MnAl12 [Im-3], -0.75% biaxial strain in the (001) plane by LDA => calculated band gap 0.0 eV
monoclinic Cd<sub>5</sub>SnS<sub>5</sub>Se [Cm, No. 8] by PET-OMat-S+D3(BJ) (machine-learned potential) => lowest optical phonon at the zone centre (negative if imaginary) 32.24 cm⁻¹
orthorhombic ScHfPt<sub>4</sub>Si<sub>2</sub> [Amm2, No. 38] by HSE06 => volume 16 Å³/atom
cubic Li<sub>4</sub>HF<sub>3</sub> [Pm-3m, No. 221], -1.5% axial strain in the [111] direction by WC => electron effective mass 1.23 m_e
tetragonal SnTiSe<sub>4</sub> [P-42c, No. 112] by r2SCAN => reflectance at 589 nm 31.47 %, refractive index at 589 nm 3.394, extinction coefficient at 589 nm 0.709, refractive index at 193 nm 1.742, extinction coefficient at 193 nm 1.335
C2H8ClN5O [P-1] by optB86b-vdW (remark: doubtful) => electron effective mass 4.48 m_e
C20H24N4O10 [P-1] by CAM-B3LYP => calculated smallest direct gap 5.913 eV
Sr4PbO5 [I4/mmm] by SevenNet-l3i5 (machine-learned potential) => volume 18 Å³/atom
orthorhombic Ag<sub>2</sub>SbScSe<sub>4</sub> [Ama2, No. 40] by HSE06 => calculated band gap 0.6 eV
beta-bismuth oxide, +1% equibiaxial strain in (001), other strain components zero by SCAN => hole mass (harmonic mean over directions) 2.065 m_e
NbPt3S8 [P-3m1], +1.2% biaxial strain in the (0001) plane by LDA => density of states within about 0.4 eV of the Fermi level 0.232 states/eV per atom
rhombohedral BaGa<sub>2</sub>B<sub>2</sub>Se<sub>7</sub> [R32, No. 155] by SCAN (remark: doubtful: it includes the strain energy of another functional's geometry) => formation energy -0.6 eV/atom
hexagonal Na<sub>3</sub>Ba<sub>3</sub>Sb<sub>2</sub>Bi [P-62m, No. 189], under 3 GPa by TPSSh => calculated smallest direct gap 1.162 eV
hexagonal SiHBr<sub>3</sub> [P6<sub>3</sub>, No. 173] by rVV10 => volume 28 Å³/atom
cubic MgErCu<sub>2</sub> [Fm-3m, No. 225] by HSE06 (remark: not the ground state) => density of states within about 0.2 eV of the Fermi level 2.038 states/eV per atom, spin polarisation near the Fermi level -68.95 %, largest spin moment on one atom 2.943 μB
CAl4I6O [R3m] by r2SCAN+D3(BJ) => formation energy -0.6 eV/atom